Simulation summary

formula	space group	case	theory	remark	result
o-ZrO2 (Pca2_1) anion-codoped with N (3.12% of the anion sites) and Cl (3.12% of the anion sites)	-	zero stress, Zr32O60N2Cl2 supercell, homogeneous polarization switching via the tetragonal phase	HSE06 on r2SCAN+rVV10 geometries	not checked against measurements	ferroelectric switching barrier 74.4 meV per formula unit
pristine rhodium (111) substrate	-	C atom (in CH3S; bonded to 3 H and S) of reacted MeSH (split into CH3S (on Rh) and H (on Rh)), coverage 1.01 × 10¹⁴ cm⁻²	PBEsol ΔSCF on r2SCAN+rVV10 geometries	not checked against measurements; other products may be lower	core-level C 1s binding-energy shift (relative to C bonded to 3 H and S in gaseous MeSH, after adding the adsorbate-free surface's work function) -1.39 eV
a-Ga-Zn-O (cation ratio Ga:Zn = 1:2)	-	O atom (bonded to 4 Zn; 2.79 Å from the defect) at interstitial H (charge -1; as H on metal; nearest metals Zn at 1.7 Å, Ga at 1.7 Å, Zn at 2.7 Å, Zn at 3.0 Å and Zn at 3.1 Å)	LAK on r2SCAN geometries	such values missed their lab check; a learned potential made the glass; usually not the lowest form at this charge	C_Q(¹⁷O) -1.09 MHz
one Si atom on suspended monolayer hexagonal BN with a 21.8° tilt boundary composed of pentagon and heptagon rings that has B–B bonds	-	binding site reached from the upper side, the two sides of the relaxed defect differing	r2SCAN+rVV10	-	perpendicular height above the median plane of the sheet 2.15 angstrom; Bader effective charge of Si 0.90 e; site-projected magnetic moment of Si inside its PAW sphere 0.00 Bohr magnetons; shortest distance between the guest Si and the B atoms of the sheet 2.00 angstrom; largest sheet-atom displacement 0.53 angstrom; total spin magnetic moment 0.00 Bohr magnetons
SiH(SiH3)2-SiH3 + HO2⁻ reaction in water (Si–Si bond oxidation, silicon cluster model)	-	multistep oxidation pathway, [etchant] = 1 M, without additional explicit water	ωB97M-V/SMD//B3LYP-D4	this method missed its lab check; with so few waters the barrier may be far off	overall free-energy barrier ΔG‡ (25 °C, largest climb from the reactants or any earlier minimum) 27.7 kJ/mol; log10 of the Eyring rate constant per bond (s⁻¹) at 25 °C and 1 M etchant 7.9
O-substituted AlP (F-43m, 3.12% O occupancy on the P site, 7.6×10²⁰ cm⁻³)	-	without spin-orbit coupling, r2SCAN cell size and shape kept as before doping, periodically spaced neutral dopants, local point group 3m	TASK on r2SCAN geometries	not checked against measurements	doping-induced valence band edge shift (aligned at the host cores) -0.024 eV; unfolded spectral weight of the valence band maximum 91 %; proportion of the VBM wavefunction residing on O 0.5 %; Ev(minority spin) − Ev(majority spin) 0.011 eV; host-core-aligned shift of the conduction band minimum (CBM) with doping 0.038 eV; Bloch character retained by the conduction band edge 91 %
Si0.5Ge0.5(100)-(2×1), with one H on each dimer atom	-	band of the C-H stretch of CH2 bonded to C and N (the higher in wavenumber of 2 such; 2 modes per cell) at the reacting site after the step Si-H* + Hf(NEtMe)4 → Si-Hf(NEtMe)3* + HNEtMe, 1.2 nm² cell	rev-vdW-DF2	one random arrangement of the alloy; the product may have lower forms	mean harmonic wavenumber weighted by IR intensity 2952 cm^-1
elementary step CH2C(CH)N* → CH2CN* + CH* over Al/Cu-terminated η2-CuAl(001) with lattice axes ordered b < c < a	-	-	rev-vdW-DF2	-	C–C separation in the transition state of the bond undergoing scission 2.23 angstrom; imaginary frequency of the transition state (magnitude, rigid slab) 377 cm^-1; net atomic Bader charges summed over the adsorbate in the transition state -2.85 e; zero-point energy correction to the forward activation energy -0.11 eV
Al2SbAs	P-4m2	La on Al's site, an ordered alloy	r2SCAN+rVV10	-	net atomic charge of La from Bader analysis, defect charge state 0 1.57 e
amorphous-phase GeS2	-	reaction Ge-S + NH3 → Ge-NH2 + H-S of one molecule with one Ge-S bond, average of 3 typical bonds	r2SCAN+rVV10	barely checked against measurements; a learned potential made the glass; probably about 0.2 eV too low, to judge by coupled cluster on molecules; at some sites a higher saddle may lie on the way; at some sites it includes the molecule's move from another atom, where it may react more easily	transition-state energy above the molecule's lowest state beside the bond 1.26 eV
product complex of the gas-phase ligand exchange Hf(N(CH3)2)4 + SiH2I2 → Hf(N(CH3)2)3I + SiH2IN(CH3)2	-	multiplicity = 1	ωB97X-D3(BJ)	-	r(Si–N) for the bond made in the reaction 1.80 angstrom; silicon-nitrogen bond order from Mayer analysis for the bond that the reaction forms 0.84
the reaction WCl5(g) + 5/2 H2(g) → W(s) + 5 HCl(g)	-	-	r2SCAN+rVV10//rev-vdW-DF2	this method missed its lab check, putting depositions too far uphill	reaction energy (electronic) 0.76 eV; reaction free energy at 200 °C with each gas at 1 bar -0.25 eV; reaction free energy at 300 °C with each gas at 1 bar -0.45 eV; reaction free energy at 400 °C with each gas at 1 bar -0.66 eV
Σ = 13 (510)[001] symmetrical tilt grain boundary decorated with zinc in face-centred cubic Cu	-	sitting substitutionally on Cu positions, solute excess counted as 1.02 solute atoms per nm²	LAK + Landauer transport	the same calculation in r2SCAN missed its lab check on pure metals' clean boundaries; may not be converged	added area-specific resistance vs. the undoped boundary -0.005 fΩ m²; AR 0.111 fΩ m²; mean probability of electron backscattering at the interface 11.1 %; Landauer conductance per unit area 1.001 ×10¹⁵ S/m²
ZrN	Fm-3m	randomly placed Ru atoms on Zr sites, 12.0 per 100 lattice sites, or 24% of the Zr sites, atoms at rest, averaged over directions	PBEsol + Kubo-Greenwood	the true value may be far higher, owing to localization	residual electrical resistivity 346 uOhm cm; residual resistivity per unit defect concentration 29 μΩ cm per % of sites
m-hafnium dioxide	-	Nb_{Hf}-V_{O} complex, charge -3, spin 1, on the O site with 3 Hf at a mean 2.08 Å, about C1 symmetry, nucleus: Nb with 4 O at 2.10 to 2.24 Å and 1 Hf at 2.78 Å, part of the defect and with the most spin	HSE06	the ground state is unsure	integrated spin magnetization in the atom's Voronoi volume 1.506 electrons; Ns↑ − Ns↓ in the atom's PAW sphere 0.018 electrons; site-projected net spin of p character (PAW sphere) 0.012 electrons; atomic d spin population ρd (PAW sphere) 1.337 electrons
Ga adatom/4H-SiC(0001):H (one H on each outermost Si)	-	-	transition-state theory on r2SCAN+rVV10	this method missed its lab check on barriers; may depend on the cell and k-mesh; only a scale, as the barrier is under 3 kT	hop frequency per pathway in the easiest direction at 25 °C 3.1e+11 s⁻¹; hop frequency per pathway in the easiest direction at 100 °C 4e+11 s⁻¹; hop frequency per pathway in the easiest direction at 250 °C 5.4e+11 s⁻¹; hop frequency per pathway in the easiest direction at 400 °C 6.4e+11 s⁻¹